We ran SevenNet-l3i5 (machine-learned potential) on Sc2CuO4 [R3m, No. 160] (remark: doubtful: it relaxed to a cell whose proportions differ from the given one's by over 8%) and found that its lowest optical phonon at the zone centre (negative if imaginary) is 77.28 cm⁻¹. We ran DFT (PBEsol) on HgHfCO [P3m1, No. 156] and found that its lowest optical phonon at the zone centre (negative if imaginary) is -36.42 cm⁻¹. We ran PET-OMat-S (machine-learned potential) on LaPtSb [F-43m, No. 216] (at the lattice parameters of HoPtSb) and found that its lowest optical phonon at the zone centre (negative if imaginary) is 122.7 cm⁻¹. We ran PET-OMAD-S (machine-learned potential) on CdHgTe2 [P3m1] (+1% uniaxial strain along [11-20]) and found that its lowest optical phonon at the zone centre (negative if imaginary) is 19.19 cm⁻¹. When LuInGa2O6 [P-3m1, No. 164] is calculated with DFT (PBEsol), the lowest optical phonon at the zone centre (negative if imaginary) is 77.93 cm⁻¹. When HfZrN [Cmmm] (-2% uniaxial strain along [010]) is calculated with DFT (r2SCAN), the lowest optical phonon at the zone centre (negative if imaginary) is 35.83 cm⁻¹. We ran PBE+D3(BJ) on WMoS4 [P-6m2, No. 187] (under biaxial strain of +3% in the (0001) plane, other dimensions fixed) and found that its lowest optical phonon at the zone centre (negative if imaginary) is 27.56 cm⁻¹. We ran PET-OMat-S (machine-learned potential) on Al3N2P [P3m1, No. 156] and found that its lowest optical phonon at the zone centre (negative if imaginary) is 140.3 cm⁻¹. We ran DFT (LDA) on germanium carbide (GeC) [R-3m, No. 166] (at the lattice parameters of SiC) and found that its lowest optical phonon at the zone centre (negative if imaginary) is 129.3 cm⁻¹. When Al2SeS [P-6m2, No. 187] is calculated with PBE+D3(BJ), the lowest optical phonon at the zone centre (negative if imaginary) is 24.47 cm⁻¹, the mean electronic relative permittivity is 6.351, the long-wavelength refractive index (mean over directions) is 2.520 and the birefringence (extraordinary less ordinary index) is -0.336. We ran DFT (PBE) on theta-tantalum(III) nitride [P-6m2, No. 187] and found that its lowest optical phonon at the zone centre (negative if imaginary) is 509.8 cm⁻¹. We ran DFT (PBE) on MgY2Te4 [P-6m2, No. 187] (biaxially strained by +2% in the (0001) plane) and found that its lowest optical phonon at the zone centre (negative if imaginary) is 29.14 cm⁻¹.